Calculated properties

We ran PET-MAD-S 1.6 (machine-learned potential) on F4LiRh [Cmmm] (+1.2% uniaxial strain along [010]) and found that its energy relative to the unstrained structure is 0.211 meV per atom and its uniaxial normal stress (compression negative) is 0.475 GPa.
When Cu2O2Sr [I41/amd] (+1.5% biaxial strain in the (001) plane) is calculated with rigid-ion Morse (force field) (remark: doubtful: it relaxed to a cell whose proportions differ from the given one's by over 8%), the energy relative to the unstrained structure is 1.718 meV per atom and the average in-plane stress (tensile positive) is 1.292 GPa.
When Hg2SeTe2Zn [Imm2] (-2.4% uniaxial strain along [100]) is calculated with PET-OMAD-S (machine-learned potential), the energy relative to the unstrained structure is 2.275 meV per atom and the uniaxial normal stress (compression negative) is -1.026 GPa.
When YCoAl5 [P4/mmm] (+1% uniaxial strain along [100]) is calculated with MACE-MPA-0 (machine-learned potential), the energy relative to the unstrained structure is 0.971 meV per atom and the uniaxial normal stress (compression negative) is 1.801 GPa.